Calculated properties

Calculations on Ga4PAs2Sb (Pm) (-3.6% biaxial strain in the (001) plane) with PBEsol yield a computed bandgap of 0.00 eV.

Calculations on LaYO3 (P3m1) (+2% biaxial strain in the (0001) plane) with PBE0@PBE yield a computed bandgap of 6.51 eV.

With optB88-vdW, we obtain for Pb2CaSrO6 (I-42m) (on the lattice of SrCaSn2O6) a computed bandgap of 0.67 eV.

With PBE, we obtain for 1T-tantalum disulfide (P-3m1) a computed bandgap of 0.00 eV.

Calculations on β-gallium nitride (at 4 GPa) with GW (G₀W₀@PBE) yield a computed bandgap of 2.79 eV. In the lab, GaN (zincblende, F-43m) at ambient pressure shows a band gap of 3.3 eV (0 K, direct).

Calculations on diamond cubic Si (Fd-3m) with TPSS yield a computed bandgap of 0.71 eV. Measurements on it find a band gap of 1.1 eV (bulk).

With TASK, we obtain for PbSnSi2Ge4 (I-4) (-2% biaxial strain in the (001) plane) a computed bandgap of 0.39 eV.

Calculations on wurtzite ZnS (P63mc) with PBEsol yield a computed bandgap of 2.16 eV. Measurements on ZnS (P63mc) find a band gap of 3.91 eV (2H, 2 K, gap at Gamma).

Calculations on MoTaS3Se (P3m1) (+1% biaxial strain in the (0001) plane) with PBEsol yield a computed bandgap of 0.00 eV.

Calculations on GeSi2 (Cm) (+0.75% biaxial strain in the (001) plane) with HSE06@PBE yield a computed bandgap of 0.92 eV.

Calculations on double perovskite TiCa2SiO6 (+4.5% biaxial strain in the (001) plane) with PBEsol yield a computed bandgap of 2.20 eV.

Calculations on FeRuSi2 (P4/mmm) (at 6 GPa) with PW91 yield a computed bandgap of 0.00 eV.